Computed values

MACE-MPA-0 (machine-learned potential) gives tetragonal LiLaHfZrO$_{6}$ (No. 82) an E$_{form}$ of -3.3 eV/atom. revTPSS predicts that rutile SnO$_{2}$ (under biaxial strain of +1.6% in the (001) plane, other dimensions fixed) has a harmonic average of the effective mass of holes over crystal directions of 1.423 m_e, a strain energy E$_{s}$ of 6.992 meV/atom and an average in-plane normal stress (+ tensile, − compressive) of 5.803 GPa. RPBE gives tetragonal GeInSbSe$_{4}$ (No. 119) a near-Fermi-level density of states (DOS, window half-width ≈ 0.2 eV) of 0.206 states/eV per atom. DFT-PBEsol gives TaMnFe4 (P-6m2) a magnetization M of 1.4 Bohr magnetons per atom. DFT-r2SCAN predicts that rhombohedral Y$_{2}$ScGaN$_{4}$ (No. 166) (uniaxially strained by -1.5% along [1$\bar{1}$00]) has a harmonic average of the effective mass of holes over crystal directions of 0.605 m_e, a strain energy E$_{s}$ of 1.880 meV/atom and a uniaxial stress (+ tensile, − compressive) of -3.060 GPa. DFT-PBEsol predicts that Pb3C2Ge (P3m1) (+1.5% uniaxial strain along [0001]) has a lattice parameter a of 3.890 Å, a c-axis length of 10.26 Å, a calculated density of 8.875 g/cm³, a mean nearest-neighbour distance of 2.367 Å, a shortest bond length from Ge to its first coordination sphere of 2.665 Å and a maximum first-shell Ge–neighbour separation r$_{max}$ of 2.809 Å. PBE+D3(BJ) gives orthorhombic AlB$_{3}$As$_{4}$ (No. 44) an atomic volume of 19 A^3/atom. DFT-r2SCAN predicts that tetragonal PbSrGe$_{2}$O$_{6}$ (No. 123) has a calculated band gap E$_{g}$ of 0.6 eV. GW (G₀W₀@PBE) predicts that trigonal HgZnS$_{2}$ (No. 156) has a calculated min. direct gap of 0.917 eV. r2SCAN+rVV10 predicts that Chevrel-phase NaMo$_{6}$Se$_{8}$ (under 4 GPa) has a near-Fermi-level density of states (DOS, window half-width ≈ 0.4 eV) of 0.498 states/eV per atom. B3LYP gives CdSc2S4 (Fd-3m) a calculated min. direct gap of 2.307 eV. Experimentally, it has an optical gap of 2.3 eV (spinel, optical absorption). BLYP gives hexagonal Mg$_{2}$ZnO$_{3}$ (No. 186) (remark: doubtful: it includes the strain energy of another functional's geometry) an energy per atom referenced to the P3m1-ordered phase with 17% unlike pairs of -3.091 meV/atom. DFT-PBEsol predicts that tetragonal CdFe$_{2}$O$_{4}$ (No. 141) has an E$_{form}$ of -1.2 eV/atom. As measured, CdFe2O4 (Fd-3m) has a formation enthalpy of -1069.8 kJ/mol. rigid-ion Morse (force field) predicts that monoclinic Sc$_{2}$TiSiO$_{7}$ (No. 8) (uniaxially strained by -0.5% along [100]) has a strain energy E$_{s}$ of 0.101 meV/atom and a uniaxial stress (+ tensile, − compressive) of -0.522 GPa. DFT-PBE predicts that KLiTa2O6 (R32) has a harmonic average of the effective mass of holes over crystal directions of 2.132 m_e. DFT-PBEsol gives monoclinic Hf$_{3}$Si$_{3}$N$_{8}$ (No. 5) an atomic volume of 12 A^3/atom. revTPSS gives orthorhombic AgIn$_{2}$Sn (No. 65) (remark: doubtful: it includes the strain energy of another functional's geometry) an E$_{form}$ of 0.0 eV/atom. DFT-PBEsol predicts that a two-dimensional structure of GaGe$_{2}$SbS$_{5}$ has a m$_{e}$* of 0.89 m_e. PET-OMat-S (machine-learned potential) predicts that Y2ScInN4 (P2/m) (-2.4% biaxial strain in the (001) plane) has a strain energy E$_{s}$ of 18.57 meV/atom and an average in-plane normal stress (+ tensile, − compressive) of -9.457 GPa. PET-OMat-S+D3(BJ) (machine-learned potential) gives SnGeO3 (C2/m) (+0.75% biaxial strain in the (001) plane) an atomic volume of 14 A^3/atom. PET-OMat-S (machine-learned potential) gives trigonal BAlP$_{2}$ (No. 156) a second-order elastic constant C$_{44}$ of 68.80 GPa, a Poisson's ratio ν$_{H}$ in the Hill approximation of 0.204, an empirically estimated Vickers hardness of 11.29 GPa, a longitudinal wave speed c$_{L}$ in a polycrystal of 8.850 km s⁻¹, a transverse sound velocity v$_{t}$ of the polycrystalline aggregate of 5.398 km s⁻¹ and a Θ$_{D}$ (elastic) of 702.3 K. optB88-vdW predicts that monoclinic WTeMo$_{2}$O$_{12}$ (No. 8) (under biaxial strain of -1.5% in the (001) plane, other dimensions fixed) has a m$_{e}$* of 1.91 m_e. DFT-PBEsol predicts that ZrWN2 (R-3m) has a near-Fermi-level density of states (DOS, window half-width ≈ 0.2 eV) of 0.473 states/eV per atom and a mean magnitude of the group velocity on the Fermi surface of 6.087 10⁵ m/s. Tersoff (force field) gives rhombohedral GeSi$_{7}$ (No. 160) (biaxially strained by +2% in the (0001) plane) a strain energy E$_{s}$ of 10.35 meV/atom and an average in-plane normal stress (+ tensile, − compressive) of 3.978 GPa. DFT-PBE predicts that rhombohedral AlSc$_{3}$O$_{6}$ (No. 146) (under uniaxial strain of +3% in the [0001] direction, other dimensions fixed) has a strain energy E$_{s}$ of 7.563 meV/atom and a uniaxial stress (+ tensile, − compressive) of 7.548 GPa. DFT-r2SCAN gives hcp Fe (P63/mmc) (+2.25% shear strain between [1-100] and [11-20]) a near-Fermi-level density of states (DOS, window half-width ≈ 0.2 eV) of 1.115 states/eV per atom and a mean magnitude of the group velocity on the Fermi surface of 3.973 10⁵ m/s. DFT-PBE predicts that cubic C (No. 227) (biaxially strained by -0.75% in the (111) plane) has a lattice parameter a of 3.557 Å, a calculated density of 3.547 g/cm³, a mean nearest-neighbour distance of 1.537 Å, a shortest bond length from C to its first coordination sphere of 1.537 Å, a maximum first-shell C–neighbour separation r$_{max}$ of 1.548 Å and a perpendicular strain ε$_{⊥}$ along the (111) normal of 0.082 %. Measurements on unstrained C (diamond, Fd-3m) find a = 3.56 Å and a density of 3.52 g/cm³ (natural). DFT (LDA) gives tetragonal VTiCN (No. 123) (under uniaxial strain of +2% in the [001] direction, other dimensions fixed) a near-Fermi-level density of states (DOS, window half-width ≈ 0.2 eV) of 0.530 states/eV per atom, a mean magnitude of the group velocity on the Fermi surface of 4.928 10⁵ m/s and a uniaxial stress (+ tensile, − compressive) of 13.08 GPa. DFT-PBE gives cubic NiAl (No. 198) a near-Fermi-level density of states (DOS, window half-width ≈ 0.2 eV) of 0.313 states/eV per atom. DFT-PBEsol predicts that hexagonal AuInO$_{2}$ (No. 194) (uniaxially strained by -1.2% along [11$\bar{2}$0]) has a c-axis length of 12.37 Å, a calculated density of 9.785 g/cm³, a mean nearest-neighbour distance of 2.071 Å, a shortest bond length from O to its first coordination sphere of 2.037 Å, a maximum first-shell O–neighbour separation r$_{max}$ of 2.187 Å and an average strain perpendicular to the loading direction of 0.333 %. DFT-PBE gives cubic Fe$_{2}$Pd$_{3}$CuC (No. 227) a magnetization M of 0.0 Bohr magnetons per atom. r2SCAN+D3(BJ)-ATM gives trigonal Li$_{3}$LaBi$_{2}$ (No. 164) (under biaxial strain of +2% in the (0001) plane, other dimensions fixed) a strain energy E$_{s}$ of 5.970 meV/atom and an average in-plane normal stress (+ tensile, − compressive) of 1.903 GPa.